compound; symmetry; case; theory; computed VBM–CBM gap [eV]; measured
CdPbBr2I2; No. 12; isolated sheet, layer count 3; PBEsol+D3(BJ); 2.58; -
In2Pt; -; (101)-cut slab, approx. thickness 11 Å, Al instead of the outermost In; HSE12; 0.00; -
Ga2AlCuIr4; No. 38; -; DFT-PBEsol; 0.00; -
ZrHf4S5Se5; No. 8; -; HSE06+D3; 1.37; -
Ba; -; (0001) film, about 14 Å thick, with Sr for the outermost Ba; DFT-r2SCAN; 0.00; -
MgTl2SiTe4; I-42m; (100) surface, 16.7 Å film; HISS; 1.44; -
CdNa6Ge2(010); No. 12; 10.4 Å thin film; HSE12s; 0.00; -
CuSrAsF(101); No. 129; 11.0 Å thin film; DFT-HSE06; 0.00; -
Ni3Sb(100); No. 139; 9.2 Å thin film; HISS; 0.00; -
LiInS2; Pna21; (100) surface, 10.3 Å film; GW (G₀W₀@r2SCAN); 3.96; bulk LiInS2 (orthorhombic, Pna21): band gap = 3.57 eV
Ti6CN3; P21/m; -; DFT-r2SCAN; 0.00; -
Au2GeSb(11-20); No. 166; 7.9 Å thin film; r2SCAN+SOC; 0.00; -